hexagonal gallium(III) nitride, substitutional Pd on the Ga site, charge -1, spin 1, about Cs symmetry, nucleus: Ga with 4 N at 1.91 to 1.97 Å, 3.2 Å from the atom with the most spin, mean of 2 alike / r2SCAN on HSE06 geometries / quadrupole coupling eQVzz/h of ⁶⁹Ga: -11.9 MHz / net spin on the atom (in its Voronoi cell): 0.002 electrons
monoclinic gallium(III) oxide, substitutional Sb on the Ga site, charge +1, spin 1/2, on the Ga site with 6 O at a mean 2.00 Å, about Cs symmetry, nucleus: Ga with 4 O at 1.82 to 1.86 Å, 3.37 Å from the atom with the most spin, mean of 2 alike / r2SCAN on HSE06 geometries (remark: this charge is never the stable one) / quadrupole coupling eQVzz/h of ⁶⁹Ga: 17.0 MHz / net spin on the atom (in its Voronoi cell): 0.006 electrons